First-principles data

| compound | symmetry | method | optical constant k of the film at 532 nm | film refractive index at 532 nm |
|---|---|---|---|---|
| InGa3N4 | P-43m | r2SCAN with the gap of HSE06, with independent particles | 0.17 | 2.61 |